r²SCAN run on InVMo₂Se₆ (P3m1, trigonal) finished: ΔHf = -0.70 eV atom⁻¹
r²SCAN run on Ga₄O₅ (P2₁, monoclinic) finished: calculated energy band gap = 2.36 eV
r²SCAN run on Mn2AlGe2 (P21/m) finished: calculated density = 6.03 g/cm3, decomposition energy (negative if stable) = 106 meV per atom, atomisation energy per atom = 3.65 eV atom⁻¹, density of states at the Fermi energy = 0.39 per eV per atom
r²SCAN run on Cu₂ZrGeO₆ (P2/c, monoclinic) finished: largest atom-resolved magnetic moment = 0.57 μ_B, spontaneous magnetization = 0.00 T, lowest energy among non-FM spin configurations, referenced to FM = -64 meV per magnetic atom